GaSm3O6 [Cmc2_1]
functional: DFT-r2SCAN
mass density: 7.19 g/cc
ΔE vs. competing phases: -17 meV per atom

Nd3GdAl4O12 [Pm]
functional: DFT-r2SCAN
mass density: 7.00 g/cc
ΔE vs. competing phases: 5 meV per atom